[r²SCAN] ZnO (P63mc) with Hf on 6.25% of the Zn sites (2.6×10²¹ cm⁻³), periodic array of neutral dopants, at the undoped r2SCAN lattice, site symmetry 3m, no spin-orbit coupling (remark: the same calculation in HSE06 missed its lab check; another form is close in energy, and other methods may prefer it): optical (conductivity) effective mass of electrons = 0.774 m_0, Drude plasma frequency = 3.07 eV
[r²SCAN] 4H-SiC (P63mc) doped with 7.6×10²⁰ cm⁻³ Bi (1.56% of the C sublattice), neutral dopants periodically arranged on hexagonal sites (4 Si neighbors, symmetry 3m), undoped lattice constants from r2SCAN, SOC omitted (remark: the same calculation in HSE06 missed its lab check; another form is close in energy, and other methods may prefer it): optical (conductivity) effective mass of electrons = 0.444 m_0, Drude plasma frequency = 1.53 eV